formula; case; functional; remark; n-type Schottky barrier height [eV]; SBH for holes [eV]
C_Si at the IrSi(001)/Si(111) interface; at a coverage of 1.3 × 10¹⁴ atoms cm⁻²; HSE06; "another sort of site lies lower; an idealized interface; the same calculation in r2SCAN failed its lab check"; 0.88; 0.27